DFT results

Q: What does r2SCAN meta-GGA give for fluorine substituting for oxygen in amorphous Ga2O3 (on a threefold O site with Ga neighbors at 1.83, 1.90 and 1.93 Å in the pristine host, Fermi energy at the conduction band edge, with respect to ½F2 and ½O2) (remark: a learned potential made the glass; not checked against measurements; one site in one model; includes a lasting rearrangement of the glass)?
A: The formation energy (charge -1) is 0.81 eV.

Task: estimate the r2SCAN meta-GGA result for an O atom (bonded to 2 In and 2 Zn at 2.09 to 2.18 Å) in amorphous InGaZnO4 of low density (5.24 g/cm³) (defect-free, quenched sample 4) (remark: such values missed their lab check; a learned potential made the glass).
Answer: quadrupole coupling C_Q of ¹⁷O 3.50 MHz and field-gradient asymmetry η 0.62

Q: What does r2SCAN ΔSCF give for a nearest-neighbor O_N–Mg_Ga pair in gallium nitride (GaN) (charge 0, atom: Mg with 3 N at 2.01 to 2.03 Å and 1 O at 2.05 Å, part of the defect) (remark: such values missed their lab check, which had only other elements; the frozen core may make Mg's shifts 10 to 20% too large)?
A: The core-level Mg 2p binding-energy shift (relative to Mg on Ga's site at charge -1) is 0.95 eV, the initial-state part of the Mg 2p shift (relative to Mg on Ga's site at charge -1) is 0.87 eV and the final-state (screening) part of the Mg 2p shift (relative to Mg on Ga's site at charge -1) is 0.08 eV.

Task: estimate the r2SCAN + Boltzmann transport with a constant mean free path result for RuSiY (Pnma) (r²SCAN geometry, b < a < c setting) (remark: not checked against measurements).
Answer: transverse orbital magnetoresistance Δρ/ρ (averaged over three axes, with field times mean free path at 100 T nm) 1.4 %, transverse orbital magnetoresistance Δρ/ρ (averaged over three axes, with field times mean free path at 1000 T nm) 43 %, longitudinal orbital magnetoresistance Δρ/ρ (averaged over three axes, with field times mean free path at 100 T nm) 0.67 % and longitudinal orbital magnetoresistance Δρ/ρ (averaged over three axes, with field times mean free path at 1000 T nm) 16 %

Q: What does RPBE on r2SCAN geometries give for an Nb atom dissolved interstitially in amorphous Ta4N5 (optimized from starting points in the largest free-volume pockets, avg. over sites) (remark: the same calculation in r2SCAN missed its lab check; a learned potential made the glass; single hops understate the barrier to diffusion)?
A: The barrier of the easiest single hop is 1.78 eV and the solution energy at the easiest hop's saddle (against bulk Nb) is 1.76 eV.

Task: estimate the r2SCAN meta-GGA result for a Ga atom (neighbours O at 1.84, 1.85 and 1.89 Å; nearest metal Zn at 2.61 Å; 1.78 Å from the defect) with the most spin in its sphere at an O vacancy (charge +1; the missing O was bonded to 1 Ga and 2 Zn; nearest metals Zn at 1.6 Å, Ga at 1.8 Å, Zn at 2.4 Å, Ga at 3.2 Å and Zn at 3.4 Å) in amorphous Ga-Zn oxide (Ga:Zn = 1:2) (remark: a learned potential made the glass; this form is never the stable one in HSE06).
Answer: net s spin on the atom (in its PAW sphere) 0.069 electrons, net p spin on the atom (in its PAW sphere) 0.090 electrons and net d spin on the atom (in its PAW sphere) 0.011 electrons

Task: estimate the PBEsol (partly with r2SCAN force constants) + T-matrix and Boltzmann transport result for the point defect H_i in wurtzite beryllium oxide (defects of charge +1 at 1×10²⁰ cm⁻³, no scattering by free electrons or holes, mean over crystal directions) (remark: the same calculation in r2SCAN missed its lab check on dopants that give free carriers; the defect's scattering is probably a little low; rough, as an atom is too loosely held to be harmonic).
Answer: reduction of the lattice thermal conductivity at 300 K 53 % and added thermal resistivity at 300 K 3.0 m K/kW

Q: What does unimolecular rate theory on PBE0-D3(BJ) give for gaseous TiCl4 (10 Pa in 100 Pa N2) (remark: the same calculation in ωB97M-V missed its lab check on main-group rates)?
A: The log10 of an upper bound on the total one-step unimolecular decomposition rate in s⁻¹ (100 °C) is -34.4, the log10 of an upper bound on the total one-step unimolecular decomposition rate in s⁻¹ (200 °C) is -23.9, the log10 of an upper bound on the total one-step unimolecular decomposition rate in s⁻¹ (300 °C) is -17.2 and the log10 of an upper bound on the total one-step unimolecular decomposition rate in s⁻¹ (400 °C) is -12.6.

Q: What does scalar-relativistic LDA give for a pair of neutral P and Ca atoms in vacuum (lowest electronic state found, relative to the separated-atom limit) (remark: not checked against measurements)?
A: The interaction energy (0.45 Å apart) is 938.6 eV, the interaction energy (0.5 Å apart) is 701.7 eV, the interaction energy (0.6 Å apart) is 423.4 eV, the interaction energy (0.7 Å apart) is 277.7 eV, the interaction energy (0.8 Å apart) is 187.6 eV and the interaction energy (0.9 Å apart) is 122.5 eV.

Q: What does r2SCAN+rVV10 give for the etch reaction Cu(s) + 2 HCl(g) + N2H4(g) → CuCl2(N2H4)(g) + H2(g) of bulk Cu (Fm-3m)?
A: The overall reaction energy per atom removed is -0.02 eV.

Q: What does ωB97M-V//ωB97X-D3(BJ) give for gaseous ZnMe(OCH2CF3) (name: methyl(2,2,2-trifluoroethoxo)zinc)?
A: The change in the cation's energy on relaxing from the neutral's geometry is -0.42 eV.

Q: What does LAK on r2SCAN geometries give for an O atom (bonded to 1 In and 2 Ga; 2.67 Å from the defect) at an O vacancy holding one H (charge +1; as H on metal; the missing O was bonded to 1 In and 2 Ga; nearest metals Ga at 1.7 Å, In at 2.0 Å, Ga at 2.8 Å, Ga at 2.9 Å and Ga at 3.3 Å) in amorphous multicomponent oxide with In, Ga and Zn cations in a mole ratio of 2:3:1 (remark: such values missed their lab check; a learned potential made the glass; the sign means little, as η is near 1)?
A: The quadrupole coupling C_Q of ¹⁷O is 4.22 MHz.

Q: What does r2SCAN meta-GGA give for LaRhSi (P2_13) (cell and coordinates from the r²SCAN meta-GGA)?
A: The mean Fermi velocity is 3.86 ×10⁵ m/s.

Q: What does PBEsol on r2SCAN+rVV10 geometries give for a wurtzite AlN(0001) capacitor with short-circuited Al(001) electrodes (8 cation layers thick, fcc Al strained to match the film, abrupt interfaces, single domain) (remark: the same calculation in r2SCAN+rVV10 missed its lab check; an electrode reconstructed; includes any change in the interface's bonding)?
A: The change in the electron barrier on polarization switching (pointing away from the electrode minus toward it) is -0.02 eV.

Q: What does r2SCAN+rVV10 give for a C atom (in C11H13Hf; bonded to 3 H and Hf) of reacted HfCp2Me2 (split into C11H13Hf (on O) and CH3 (on Si)) on dried amorphous SiO2, with strained, exposed Si and 1.4 free OH per nm² (coverage 0.69 per nm²) (remark: one small patch, and a learned potential made the glass; the surface is metastable, as it has a lower form; other products may be lower)?
A: The shortest bond length C-H is 1.09 Å, the longest bond length C-H is 1.10 Å, the bond length C-Hf is 2.25 Å and the height above the adsorbate-free surface's top heavy atom is 2.9 Å.

Q: What does r2SCAN meta-GGA give for tetragonal (P42/nmc) Hf0.5Zr0.5O2 doped with 6.25 at.% Ti (cation basis) (coherent with the (001) plane of the polar phase at 0% biaxial strain, in its own most stable orientation, one SQS supercell (Hf15Zr15Ti2O64)) (remark: not checked against measurements)?
A: The shortest edge of the pseudocubic cell is 5.031 Å, the middle edge of the pseudocubic cell is 5.083 Å and the longest edge of the pseudocubic cell is 5.265 Å.